Computed values

ferroelectric orthorhombic (Pca2_1) ZrO2(001) sandwiched between CoAl(110) electrodes under short-circuit conditions (8 cation planes thick, CsCl-type CoAl strained to fit the film, abrupt single-domain model, polarization counted from cubic fluorite, polarized from bottom to top, with one O moved from the film's outermost layer into the electrode at the top interface, one per 80 Å², neutral cell, planes counted from the interface that the polarization points away from) was studied in r2SCAN+rVV10 (remark: not checked against measurements; the electrode is strained by up to 6.5%), where its shift of the local bands in cation layer 1 caused by the defect, measured from the Fermi energy equals -0.05 eV, its shift of the local bands in cation layer 2 caused by the defect, measured from the Fermi energy equals -0.08 eV, its shift of the local bands in cation layer 3 caused by the defect, measured from the Fermi energy equals -0.11 eV, its shift of the local bands in cation layer 4 caused by the defect, measured from the Fermi energy equals -0.14 eV, its shift of the local bands in cation layer 5 caused by the defect, measured from the Fermi energy equals -0.18 eV and its shift of the local bands in cation layer 6 caused by the defect, measured from the Fermi energy equals -0.24 eV.

a shorted capacitor of wurtzite AlN (0001) between W(110) electrodes (8 cation planes thick, bcc W strained to fit the film, abrupt single-domain model, polarized from bottom to top, with one N vacancy in the layer of cation plane 3 from the bottom, one per 42 Å², neutral cell, planes counted from the interface that the polarization points away from) was studied in r2SCAN+rVV10 (remark: not checked against measurements), where its shift of the local bands in cation layer 1 caused by the defect, measured from the Fermi energy equals -0.17 eV, its shift of the local bands in cation layer 2 caused by the defect, measured from the Fermi energy equals -0.87 eV, its shift of the local bands in cation layer 3 caused by the defect, measured from the Fermi energy equals -1.48 eV, its shift of the local bands in cation layer 4 caused by the defect, measured from the Fermi energy equals -1.08 eV, its shift of the local bands in cation layer 5 caused by the defect, measured from the Fermi energy equals -0.81 eV and its shift of the local bands in cation layer 6 caused by the defect, measured from the Fermi energy equals -0.55 eV.